GaF₃(10-14)/BaSe(100) interface
functional: r2SCAN+rVV10
work of separation: 0.880 J/m²
shortest distance across: 2.44 Å
interface dipole: 3.33 eV

Nb(110)/LiNbO₃(11-20) interface
functional: r2SCAN+rVV10
remark: this method failed a lab check: work of separation
work of separation: 2.64 J/m²

I4/mmm In(101) on P-6m2 WN(10-10), fit 3
functional: r2SCAN+rVV10
work of separation: 0.989 J/m²
shortest distance across: 2.35 Å
contact potential: -1.13 eV

SrTiO₃(100)/AuBr(001) interface
functional: r2SCAN+rVV10
work of separation: 0.325 J/m²
shortest distance across: 3.06 Å
interface dipole: -0.683 eV

P42/mnm MgF2(110) on P212121 BaSiO3(001), fit 2
functional: r2SCAN+rVV10
work of separation: 0.654 J/m²
shortest distance across: 1.97 Å
interface dipole: 1.96 eV

Ir(100)/CdZnTe₂(001) [zincblende (100)] interface
functional: r2SCAN+rVV10
remark: this method failed a lab check: work of separation
work of separation: 2.59 J/m²

Ccce AuSn4(001) on Pmc21 ScAlN2(100) [wurtzite (11-20)]
functional: r2SCAN+rVV10
remark: this method failed a lab check: work of separation
work of separation: 1.08 J/m²

R-3m Bi2Se3(0001) on Fm-3m HfO2(111)
functional: r2SCAN+rVV10
work of separation: 0.294 J/m²
shortest distance across: 3.17 Å
interface dipole: -0.128 eV